DFT results

With PBE, we obtain for Cs2NaAlF6 (cesium sodium aluminum fluoride) [R-3m, #166] an energy of formation of -3.15 eV per atom.
Calculations on the Sc-Ti-Fe-Ru compound Sc2TiFeRu4 [I41/amd, #141] with r2SCAN yield an energy of formation of -0.45 eV per atom.
With r2SCAN+U, we obtain for Co2FeSb3O12 [P21212, #18] an energy of formation of -1.50 eV per atom.
With r2SCAN, we obtain for the Zr-Zn compound Zr2Zn [I4/mmm, #139] an energy of formation of -0.20 eV per atom.
Calculations on BaMn2AsP [I4mm] with r2SCAN yield an energy of formation of -1.02 eV per atom.
With LDA, we obtain for the Sc-Ru-Be compound Sc2RuBe2 [P4/mbm, #127] an energy of formation of -0.13 eV per atom.
With r2SCAN, we obtain for AcRu2Si2 (actinium ruthenium silicide) [I4/mmm, #139] an energy of formation of -0.89 eV per atom.
With r2SCAN+rVV10, we obtain for KTlO2 [R-3m] an energy of formation of -1.25 eV per atom.